First-principles data

MgAl2GeAs4 (I-4) by r²SCAN => calculated band gap 0.93 eV
Sr2PtH2 (P-3m1, #164) by r²SCAN => calculated band gap 1.15 eV
LiAg2TaS4 (I-42m, #121) by HSE => calculated band gap 2.66 eV
ScMnCoSi2 (I-4m2) by r²SCAN => calculated band gap 0.00 eV
ThPtZn (Pnma) by r²SCAN => calculated band gap 0.00 eV
GeNF (R-3m, #166) by r2SCAN+D4 => calculated band gap 3.61 eV
Y2CuO2I3 (P21/m, #11) by r2SCAN+rVV10 => calculated band gap 1.55 eV
Hg3PCl3 (R-3m, #166) by HSE => calculated band gap 2.66 eV